Computed values

V2O3 [Ibca], (111) surface
functional: r2SCAN+U
remark: with the H2O split
cation-site H2O adsorption energy: -1.17 eV
adsorption energy difference (H2O minus NH3) at a metal or metalloid cation site: -0.05 eV